We ran PBE on the Cd_Al defect (3-fold site) in NiAl3 intermetallic [R-3m, No. 166] (doped with 8.33% cadmium) and found that its lattice parameter along the a axis is 2.876 Å, its c lattice constant is 25.12 Å, its avg. dopant–NN distance (3 neighbors) is 2.666 Å and its change in cell volume per atom is 2.924 %.
In the lab, TiN (Fm-3m) shows a density of 5.43 g/cm³ (theoretical (fully dense) value). We ran PBEsol on TiN [P-6m2] and found that its lattice parameter along the a axis is 2.871 Å, its c lattice constant is 2.675 Å, its volumetric mass density is 5.382 g/cc, its mean NN distance is 2.130 Å and its minimum distance between any two atoms is 2.130 Å.
When the Si_N defect (site 2 of 6) in indium aluminum nitride (InAlN2) [P3m1, No. 156] (1 of 18 replaced) is calculated with PBEsol, the lattice parameter along the a axis is 3.363 Å, the c lattice constant is 16.51 Å, the avg. dopant–NN distance (4 neighbors) is 2.367 Å and the change in cell volume per atom is 4.408 %.
When hafnium niobium titanium carbide (HfNb2TiC4) [C2/m, No. 12] is calculated with PBEsol, the lattice parameter along the a axis is 10.46 Å, the lattice parameter b is 3.149 Å, the c lattice constant is 5.452 Å, the volumetric mass density is 8.642 g/cc, the mean NN distance is 2.201 Å and the conventional-cell β is 99.98 degrees.
When the Bi_Si defect in Ge5Si [P2_1, No. 4] (1 of 4 replaced) is calculated with PBEsol, the lattice parameter along the a axis is 5.742 Å, the lattice parameter b is 5.743 Å, the c lattice constant is 9.013 Å, the avg. dopant–NN distance (4 neighbors) is 2.708 Å and the change in cell volume per atom is 4.792 %.
We ran PBE on FePd4 intermetallic [R-3m, No. 166] and found that its lattice parameter along the a axis is 2.767 Å and its c lattice constant is 33.51 Å.
When the Ti_Sc defect (site 2 of 2) in scandium aluminum nitride (Sc3Al2N5) [I4/mmm, No. 139] (doped with 16.7% titanium) is calculated with PBEsol, the lattice parameter along the a axis is 3.047 Å, the c lattice constant is 21.47 Å, the avg. dopant–NN distance (6 neighbors) is 2.144 Å and the change in cell volume per atom is -2.382 %.
We ran PBEsol on P substituting for Si in Sn5Si3 [P-43m] (1 in 12) and found that its lattice parameter along the a axis is 6.138 Å, its avg. dopant–NN distance (4 neighbors) is 2.642 Å and its change in cell volume per atom is 0.503 %.
We ran PBEsol on the Sc_Al defect (site 3 of 3) in aluminum gallium oxide (Al3GaO6) [R3, No. 146] (1 of 12 replaced) and found that its lattice parameter along the a axis is 4.865 Å, its c lattice constant is 13.24 Å, its avg. dopant–NN distance (6 neighbors) is 2.065 Å and its change in cell volume per atom is 2.258 %.
When SnGePAs [Cm, No. 8] is calculated with PBEsol, the lattice parameter along the a axis is 6.994 Å, the lattice parameter b is 3.744 Å and the c lattice constant is 6.997 Å.
When I substituting for Te (site 2 of 3) in As2Te3 [C2/m] (1 in 18) is calculated with PBE+D3(BJ), the lattice parameter along the a axis is 14.12 Å, the lattice parameter b is 3.992 Å, the c lattice constant is 9.852 Å, the avg. dopant–NN distance (5 neighbors) is 3.159 Å and the change in cell volume per atom is 0.610 %.
As measured, YOCl (P4/nmm) has a = 3.903, c = 6.597 Å (PbFCl type). When YOCl [P4/nmm] is calculated with LDA, the lattice parameter along the a axis is 3.828 Å, the c lattice constant is 6.484 Å, the volumetric mass density is 4.907 g/cc, the mean NN distance is 2.458 Å and the minimum distance between any two atoms is 2.212 Å.